DFT results

transition-state theory on HSE06-D3(BJ)//r2SCAN+rVV10 predicts that the reaction O-H* + HfCpCl3 → O-Hf(C5H5)Cl2* + HCl (HfCpCl3 = trichloro(cyclopentadienyl)hafnium) at a full inhibitor layer of butanethiol (bound by BuSH + OH* → C4H9S* + H2O; 3.3 per nm²), less one molecule per cell, on amorphous HfO2 with 6.7 OH per nm² (1.19 nm² cell, gas at 10 Pa) (remark: not checked against measurements; one patch of a glass that a learned potential made; with estimated vibrations) has a Arrhenius activation energy of the reaction from the adsorbed state (250 °C) of 0.99 eV, a log10 of the rate constant of the reaction from the adsorbed state in s⁻¹ (250 °C) of 3.6, a log10 of the reverse rate constant in s⁻¹ (250 °C) of 9.7, a Arrhenius activation energy of desorption of the gaseous product (250 °C) of 0.31 eV, a log10 of the rate constant of desorption of the gaseous product in s⁻¹ (250 °C) of 12.1 and a log10 of the reaction probability per collision (250 °C) of 0.0.